Cu (111), bare, RuO4 adsorbed on a full inhibitor layer of butyltrihydroxysilane (bound by Si(nBu)(OH)3 → SiC4H11O3* + ½ H2; 5.4 per nm²), 1.48 nm² supercell | r²SCAN+rVV10 (remark: the reference layer relaxed to a lower form) | minimum interatomic distance between Ru of the adsorbed molecule and H of the inhibitor layer: 3.00 Å | vertical position of the precursor's Ru atom relative to the topmost non-hydrogen atom of the unperturbed layer, positive above: 1.8 Å | Q_Bader(adsorbate): -0.31 e